Simulation summary

1. Ir2Ti [Cmmm]: r2SCAN+rVV10 density of states within about 0.2 eV of the Fermi level 0.564 states/eV per atom